Simulation summary

1. initially bare Si(100), with buckled dimers (p(2×2)), then modified (added Cl: 6.8 per nm²), recoil ejection of SiCl from the surface, kick along the outward normal to the group SiCl as a whole, which has 3 Si-Si bonds to the surface and whose Si lies 1.94 Å below the highest atom, 1.18 nm² cell at 0 K: r²SCAN molecular dynamics (remark: this method missed its lab check on differences between elements' cohesive energies; the threshold for a recoil of one of its atoms alone could be quite different) recoil energy at the ejection threshold 9.30 eV, ratio of threshold recoil energy to frozen-atom removal energy 1.49
2. β polymorph of Si₃N₄ with 4.5 NH₂ and 4.5 NH per nm² on its (101̄0) facet, recoil ejection of Si(NH2) from the surface, kick along the outward normal to the group Si(NH2) as a whole, which has 3 Si-N bonds to the surface and whose Si lies 2.23 Å below the highest atom, 1.32 nm² cell at 0 K: r²SCAN molecular dynamics (remark: not checked against measurements; the threshold for a recoil of one of its atoms alone could be quite different) recoil energy at the ejection threshold 18.0 eV, ratio of threshold recoil energy to frozen-atom removal energy 1.43
3. (111) surface of copper, initially bare, with 4.6 chlorine atoms added per square nanometer, recoil ejection of Cl from the surface, kick along the outward normal to the Cl atom, which has 3 Cl-Cu bonds to the surface and is outermost, 0.66 nm² cell at 0 K: r²SCAN molecular dynamics (remark: this method missed its lab check on differences between elements' cohesive energies) recoil energy at the ejection threshold 3.60 eV, ratio of threshold recoil energy to frozen-atom removal energy 1.04
4. bare α-Al2O3(0001), recoil ejection of O from the surface, kick along the outward normal to the O atom, which has 3 O-Al bonds to the surface and lies 0.14 Å below the highest atom, 1.37 nm² cell at 0 K: r²SCAN molecular dynamics (remark: not checked against measurements) recoil energy at the ejection threshold 13.8 eV, ratio of threshold recoil energy to frozen-atom removal energy 1.47
5. rearranged form of amorphous SiO2 with OH, recoil ejection of OH from the surface, kick along the outward normal to the group OH as a whole, which has 1 O-Si bond to the surface and whose O lies 0.31 Å below the highest atom, 1.45 nm² cell at 0 K: r²SCAN molecular dynamics (remark: not checked against measurements; a learned potential made the glass; the threshold for a recoil of one of its atoms alone could be quite different) recoil energy at the ejection threshold 7.08 eV, ratio of threshold recoil energy to frozen-atom removal energy 1.17
6. initially bare W(110), then modified (added Cl: 4.7 per nm²), recoil ejection of WCl from the surface, kick along the outward normal to the group WCl as a whole with ligands that it shared with its neighbours, which has 10 W-W, 1 W-Cl and 2 Cl-W bonds to the surface and whose W lies 1.83 Å below the highest atom, 0.85 nm² cell at 0 K: r²SCAN molecular dynamics (remark: this method missed its lab check on differences between elements' cohesive energies; it probably has to squeeze past another atom; the threshold for a recoil of one of its atoms alone could be quite different) recoil energy at the ejection threshold 13.1 eV, ratio of threshold recoil energy to frozen-atom removal energy 1.27
7. bare Ru(0001) surface, recoil ejection of Ru from the surface, kick along the outward normal to the Ru atom, which has 9 Ru-Ru bonds to the surface and is outermost, 0.76 nm² cell at 0 K: r²SCAN molecular dynamics (remark: this method missed its lab check on differences between elements' cohesive energies) recoil energy at the ejection threshold 8.29 eV, ratio of threshold recoil energy to frozen-atom removal energy 1.03
8. initially bare TiN(100), then modified (N replaced by O: 8.4 per nm²), recoil ejection of O from the surface, kick along the outward normal to the O atom, which has 5 O-Ti bonds to the surface and lies 0.18 Å below the highest atom, 0.71 nm² cell at 0 K: r²SCAN molecular dynamics (remark: not checked against measurements) recoil energy at the ejection threshold 9.30 eV, ratio of threshold recoil energy to frozen-atom removal energy 1.10